DFT results

GGA-PBEsol run on AlCoMn2 in No. 216, rhenium atom occupying a cobalt lattice site (Re_{Co}), 1-in-8 replacement (remark: doubtful) finished: total spin magnetic moment of the cell = 14.03 μB, maximum atom-resolved spin moment = 2.484 μB
r²SCAN run on CuAsO4 in No. 15, neutral vacant copper site (Va_{Cu}), supercell of 36 atoms finished: total spin magnetic moment of the cell = 3 μB, maximum atom-resolved spin moment = 0.627 μB
mTASK run on Pb2SeTe in No. 129, neutral vacant tellurium site (Va_{Te}), supercell of 32 atoms finished: total spin magnetic moment of the cell = 0.001 μB, maximum atom-resolved spin moment = 0.011 μB
optB88-vdW run on LiNbO3-type MgTiO3 in R3c, H substituting for O, 1 in 24 finished: total spin magnetic moment of the cell = 0.998 μB, maximum atom-resolved spin moment = 0.667 μB
r2SCAN+D3(BJ)-ATM run on Sn3S4Se2 in No. 156, antimony atom occupying a selenium lattice site (Sb_{Se}) (site 1 of 2), 1-in-14 replacement finished: total spin magnetic moment of the cell = 1 μB, maximum atom-resolved spin moment = 0.247 μB
mBJ run on HfGeO4 (hafnium germanate) in No. 15, nitrogen atom occupying an oxygen lattice site (N_{O}), 1-in-16 replacement finished: total spin magnetic moment of the cell = 1 μB, maximum atom-resolved spin moment = 0.605 μB
r2SCAN+rVV10 run on K2NiF4-type dicalcium silicate in No. 139, antimony atom occupying a calcium lattice site (Sb_{Ca}), 1-in-10 replacement finished: total spin magnetic moment of the cell = 1 μB, maximum atom-resolved spin moment = 0.170 μB
r²SCAN run on VMn2PO7 in No. 8, aluminum atom occupying a manganese lattice site (Al_{Mn}), 1-in-8 replacement finished: total spin magnetic moment of the cell = 36 μB, maximum atom-resolved spin moment = 4.285 μB